{"compound": "m-hafnium dioxide", "system": "Mg_Hf-Nb_Hf complex, charge -1, atom: Mg with 7 O at 2.05 to 2.44 Å, part of the defect", "method": "DFT-r2SCAN", "QTAIM atomic charge of Mg in the ground state [e]": 1.71}